When an O atom (neighbours Ga at 1.88 Å (which has 5 O), In at 2.03 Å (4 O), In at 2.28 Å (6 O), In at 2.31 Å (6 O); 3.87 Å from the defect) at an O vacancy (charge +2; the missing O was bonded to 2 In and 1 Ga; nearest metals Ga at 2.0 Å, In at 2.0 Å, In at 2.5 Å, In at 3.4 Å and In at 3.4 Å) in a-InGaO (In:Ga = 2:1) (broadened by 1 eV, energy scale aligned to the experimental peak of ZnO) is calculated with r2SCAN with a full core hole (remark: such values missed their lab check; a learned potential made the glass), the oxygen K-edge XAS onset (0.25 Mb cross-section threshold) is 531.62 eV, the intensity-weighted mean energy of the O K-edge absorption (528–548 eV) is 538.62 eV, the position of the 1st of 4 absorption peaks at the O K edge is 534.2 eV, the energy of the 2nd of 4 maxima in the oxygen K-edge X-ray absorption spectrum is 535.7 eV, the O K-edge XANES peak position (peak 3 of 4) is 538.2 eV and the X-ray absorption peak energy Ep (O K edge, 4th of 4 peaks) is 541.8 eV.
We ran LAK with a full core hole on r2SCAN geometries on an O atom (neighbours Ga at 1.84 Å (which has 4 O), Ga at 1.86 Å (5 O), In at 2.22 Å (6 O)) in non-crystalline In–Ga–Zn oxide with [In]:[Ga]:[Zn] = 1:3:2 (melt-quench model no. 8, without defects, 1 eV smearing, energy calibration from the experimental ZnO peak position) (remark: such values missed their lab check; a learned potential made the glass) and found that its oxygen K-edge XAS onset (0.25 Mb cross-section threshold) is 532.48 eV, its intensity-weighted mean energy of the O K-edge absorption (528–548 eV) is 538.82 eV, its position of the 1st of 2 absorption peaks at the O K edge is 534.3 eV and its energy of the 2nd of 2 maxima in the oxygen K-edge X-ray absorption spectrum is 539.5 eV.
When an O atom (neighbours Zn at 1.99 Å (which has 4 O), In at 2.03 Å (4 O), In at 2.09 Å (6 O)) in amorphous InGaZnO4 (cooled at 270 K/ps) (defect-free, quenched sample 7, 1 eV broadening, energy scale calibrated to ZnO's measured peak) is calculated with r2SCAN with half a core hole (remark: such values missed their lab check; a learned potential made the glass), the oxygen K-edge XAS onset (0.25 Mb cross-section threshold) is 530.87 eV, the intensity-weighted mean energy of the O K-edge absorption (528–548 eV) is 538.21 eV, the position of the 1st of 2 absorption peaks at the O K edge is 535.6 eV and the energy of the 2nd of 2 maxima in the oxygen K-edge X-ray absorption spectrum is 537.9 eV.
When an O atom (neighbours In at 2.10 Å (which has 5 O), In at 2.12 Å (5 O), In at 2.30 Å (6 O), In at 2.31 Å (5 O); 2.43 Å from the defect) at an O vacancy (charge 0; the missing O was bonded to 4 In; nearest metals In at 1.9 Å, In at 2.3 Å, In at 2.5 Å, In at 2.7 Å and Zn at 3.1 Å) in a-InZnO (In:Zn = 5:1) (broadened by 1 eV, energy scale aligned to the experimental peak of ZnO) is calculated with r2SCAN with a full core hole (remark: such values missed their lab check; a learned potential made the glass; it may ionize in a larger cell), the oxygen K-edge XAS onset (0.25 Mb cross-section threshold) is 531.34 eV, the intensity-weighted mean energy of the O K-edge absorption (528–548 eV) is 538.12 eV, the position of the 1st of 3 absorption peaks at the O K edge is 533.0 eV, the energy of the 2nd of 3 maxima in the oxygen K-edge X-ray absorption spectrum is 535.6 eV and the O K-edge XANES peak position (peak 3 of 3) is 539.7 eV.
When an O atom (of a hydroxyl; neighbours In at 2.11 Å (which has 6 O), In at 2.20 Å (6 O), In at 2.33 Å (6 O); H at 0.974 Å; 0.97 Å from the defect) at interstitial H (charge +1; as a hydroxyl; nearest metals In at 2.5 Å, In at 2.6 Å, In at 2.6 Å, In at 3.0 Å and In at 3.4 Å) in amorphous In2O3 (1 eV broadening, energy scale calibrated to ZnO's measured peak) is calculated with r2SCAN with half a core hole (remark: such values missed their lab check; a learned potential made the glass), the oxygen K-edge XAS onset (0.25 Mb cross-section threshold) is 534.17 eV, the intensity-weighted mean energy of the O K-edge absorption (528–548 eV) is 539.94 eV, the position of the 1st of 2 absorption peaks at the O K edge is 537.1 eV and the energy of the 2nd of 2 maxima in the oxygen K-edge X-ray absorption spectrum is 541.8 eV.
When an O atom (neighbours Zn at 1.92 Å (which has 4 O), In at 2.10 Å (6 O), In at 2.15 Å (6 O), In at 2.25 Å (6 O)) in non-crystalline In–Ga–Zn oxide with [In]:[Ga]:[Zn] = 2:1:3 (defect-free melt-quenched model 1, after rearrangement to a lower-energy configuration, 1 eV broadening, energies calibrated against the measured peak of ZnO) is calculated with r2SCAN with a full core hole (remark: such values missed their lab check; a learned potential made the glass), the oxygen K-edge XAS onset (0.25 Mb cross-section threshold) is 531.94 eV, the intensity-weighted mean energy of the O K-edge absorption (528–548 eV) is 538.80 eV, the position of the 1st of 2 absorption peaks at the O K edge is 533.8 eV and the energy of the 2nd of 2 maxima in the oxygen K-edge X-ray absorption spectrum is 541.8 eV.
We ran r2SCAN with half a core hole on an O atom (neighbours Zn at 1.94 Å (which has 4 O), Zn at 1.95 Å (4 O), Zn at 2.09 Å (5 O), In at 2.15 Å (5 O)) in a-InZnO (In:Zn = 1:5) (melt-quench model no. 4, without defects, 1 eV smearing, energy calibration from the experimental ZnO peak position) (remark: such values missed their lab check; a learned potential made the glass) and found that its oxygen K-edge XAS onset (0.25 Mb cross-section threshold) is 531.49 eV, its intensity-weighted mean energy of the O K-edge absorption (528–548 eV) is 538.84 eV, its position of the 1st of 3 absorption peaks at the O K edge is 534.4 eV, its energy of the 2nd of 3 maxima in the oxygen K-edge X-ray absorption spectrum is 538.5 eV and its O K-edge XANES peak position (peak 3 of 3) is 542.7 eV.
We ran r2SCAN with half a core hole on an O atom (of a hydroxyl; neighbours Ga at 1.89 Å (which has 5 O), Zn at 2.00 Å (4 O); H at 0.976 Å; 0.98 Å from the defect) at interstitial H (charge +1; as a hydroxyl; nearest metals Ga at 2.4 Å, Zn at 2.6 Å, Ga at 2.7 Å, Ga at 3.3 Å and In at 3.4 Å) in non-crystalline In–Ga–Zn oxide with [In]:[Ga]:[Zn] = 1:2:1 (broadened by 1 eV, energy scale aligned to the experimental peak of ZnO) (remark: such values missed their lab check; a learned potential made the glass) and found that its oxygen K-edge XAS onset (0.25 Mb cross-section threshold) is 534.64 eV, its intensity-weighted mean energy of the O K-edge absorption (528–548 eV) is 539.98 eV and its oxygen K-shell absorption peak energy Ep (only peak) is 539.0 eV.
When the mean spectrum of 8 random O atoms in a-InGaO (In:Ga = 1:1) (melt-quench model no. 6, without defects, 1 eV smearing, energy calibration from the experimental ZnO peak position) is calculated with LAK with a full core hole on r2SCAN geometries (remark: such values missed their lab check; a learned potential made the glass), the oxygen K-edge XAS onset (0.25 Mb cross-section threshold) is 531.95 eV, the intensity-weighted mean energy of the O K-edge absorption (528–548 eV) is 538.40 eV, the position of the 1st of 2 absorption peaks at the O K edge is 534.1 eV and the energy of the 2nd of 2 maxima in the oxygen K-edge X-ray absorption spectrum is 536.4 eV.
When the mean spectrum of 8 random O atoms in non-crystalline In–Ga–Zn oxide with [In]:[Ga]:[Zn] = 2:3:1 (melt-quench model no. 5, without defects, 1 eV smearing, energy calibration from the experimental ZnO peak position) is calculated with r2SCAN with half a core hole (remark: such values missed their lab check; a learned potential made the glass), the oxygen K-edge XAS onset (0.25 Mb cross-section threshold) is 531.92 eV, the intensity-weighted mean energy of the O K-edge absorption (528–548 eV) is 538.93 eV, the position of the 1st of 2 absorption peaks at the O K edge is 534.7 eV and the energy of the 2nd of 2 maxima in the oxygen K-edge X-ray absorption spectrum is 537.2 eV.
When an O atom (of a hydroxyl; neighbours Ga at 1.97 Å (which has 4 O), Ga at 1.97 Å (5 O); H at 0.983 Å; 0.98 Å from the defect) at interstitial H (charge +1; as a hydroxyl; nearest metals Ga at 2.4 Å, Ga at 2.4 Å, Ga at 2.7 Å, In at 3.1 Å and Ga at 3.1 Å) in non-crystalline In–Ga–Zn oxide with [In]:[Ga]:[Zn] = 1:4:1 (broadened by 1 eV, energy scale aligned to the experimental peak of ZnO) is calculated with r2SCAN with half a core hole (remark: such values missed their lab check; a learned potential made the glass), the oxygen K-edge XAS onset (0.25 Mb cross-section threshold) is 534.08 eV, the intensity-weighted mean energy of the O K-edge absorption (528–548 eV) is 540.32 eV, the position of the 1st of 2 absorption peaks at the O K edge is 539.3 eV and the energy of the 2nd of 2 maxima in the oxygen K-edge X-ray absorption spectrum is 546.4 eV.
We ran LAK with a full core hole on r2SCAN geometries on an O atom (neighbours Ga at 1.82 Å (which has 4 O), In at 2.23 Å (5 O), In at 2.24 Å (5 O)) in a-InGaO (In:Ga = 3:1) (melt-quench model no. 3, without defects, 1 eV smearing, energy calibration from the experimental ZnO peak position) (remark: such values missed their lab check; a learned potential made the glass) and found that its oxygen K-edge XAS onset (0.25 Mb cross-section threshold) is 531.53 eV, its intensity-weighted mean energy of the O K-edge absorption (528–548 eV) is 538.03 eV, its position of the 1st of 3 absorption peaks at the O K edge is 533.9 eV, its energy of the 2nd of 3 maxima in the oxygen K-edge X-ray absorption spectrum is 536.8 eV and its O K-edge XANES peak position (peak 3 of 3) is 542.4 eV.